α-cristobalite SiO2(101) surface with 4.9 single silanol groups/nm², reaction O-AlBr2* + H → O-AlBr* + HBr (ligand's removal by a hydrogen atom; following O-H* + AlBr3 → O-AlBr2* + HBr; the grafted Al is bonded to one O and one OH of the surface), lateral cell size 1.63 nm²
functional: transition-state theory on rev-vdW-DF2//r2SCAN+rVV10
remark: not checked against measurements; the products lie above the transition state
log10 of the rate of crossing the barrier in s⁻¹ (from the gas at 1 Torr, per free site, 100 °C): -0.8
log10 of the rate of crossing the barrier in s⁻¹ (from the gas at 1 Torr, per free site, 200 °C): 0.4
log10 of the rate of crossing the barrier in s⁻¹ (from the gas at 1 Torr, per free site, 300 °C): 1.2
log10 of the rate of crossing the barrier in s⁻¹ (from the gas at 1 Torr, per free site, 400 °C): 1.8

otherwise H-covered Si(001)-2×1 with unrebonded SB steps, reaction AsH3(g) → AsH2* + H* (dissociative adsorption) at two neighbouring atoms of a step's edge (bare Si and bare Si), 4.73 nm² cell
functional: transition-state theory on rev-vdW-DF2//r2SCAN+rVV10
remark: r2SCAN+rVV10 missed its lab check on barriers; a spin crossing wasn't calculated
log10 of the rate of crossing the barrier in s⁻¹ (from the gas at 1 Torr, per free site, 1000 °C): 4.4

clean Si(001)-(2×1) with one subsurface Ge atom just below the reaction site, reaction Si2H6(g) → Si2H5* + H* (dissociative adsorption) at the two atoms of one dimer (bare Si and bare Si), lateral cell area of 2.36 nm²
functional: transition-state theory on r2SCAN+rVV10
remark: this method missed its lab check on barriers
log10 of the rate of crossing the barrier in s⁻¹ (from the gas at 1 Torr, per free site, 400 °C): 4.2
log10 of the rate of crossing the barrier in s⁻¹ (from the gas at 1 Torr, per free site, 600 °C): 3.5
log10 of the rate of crossing the barrier in s⁻¹ (from the gas at 1 Torr, per free site, 800 °C): 3.1
log10 of the rate of crossing the barrier in s⁻¹ (from the gas at 1 Torr, per free site, 1000 °C): 2.9
log10 of the rate constant of crossing the barrier in s⁻¹ (from the adsorbed state, 400 °C): 10.5
log10 of the rate constant of crossing the barrier in s⁻¹ (from the adsorbed state, 600 °C): 10.7

non-crystalline Si3N4 with surface concentrations [NH2] = 4.3 nm⁻² and [NH] = 4.3 nm⁻², etch step (*N)2SiF2 + HF(g) → (*N)SiF3 + *NH (HF breaking the Si-N back bond, with a neighbouring group of the surface as the proton's relay; once the site has reacted with 1 HF), attack on the 1.73 Å bond of the Si with pre-reaction bonds to F (1.59, 1.61 Å) and N (1.73, 1.75 Å), in a cell of 1.16 nm²
functional: transition-state theory on r2SCAN+rVV10
remark: this method missed its lab check on barriers; its edge-sharing tetrahedra may be unusually reactive; one patch of a glass that a learned potential made; one site of one small amorphous model; the surface is metastable, as it has a lower form
log10 of the rate of crossing the barrier in s⁻¹ (from the gas at 1 Torr, per free site, 250 °C): -9.3
log10 of the rate of crossing the barrier in s⁻¹ (from the gas at 1 Torr, per free site, 600 °C): -4.8
log10 of the rate constant of crossing the barrier in s⁻¹ (from the adsorbed state, 25 °C): -18.2
log10 of the rate constant of crossing the barrier in s⁻¹ (from the adsorbed state, 250 °C): -5.3
log10 of the rate constant of crossing the barrier in s⁻¹ (from the adsorbed state, 600 °C): 1.5

H-terminated Ge(111) (one H per surface Ge atom), etch step (*Ge)3GeH + HF(g) → (*Ge)3GeF + H2(g) (HF replacing H), 1.25 nm² slab model
functional: transition-state theory on r2SCAN+rVV10
remark: this method missed its lab check on barriers
log10 of the rate of crossing the barrier in s⁻¹ (from the gas at 1 Torr, per free site, 25 °C): -15.9
log10 of the rate of crossing the barrier in s⁻¹ (from the gas at 1 Torr, per free site, 250 °C): -7.5
log10 of the rate of crossing the barrier in s⁻¹ (from the gas at 1 Torr, per free site, 600 °C): -2.9
log10 of the rate constant of crossing the barrier in s⁻¹ (from the adsorbed state, 25 °C): -9.6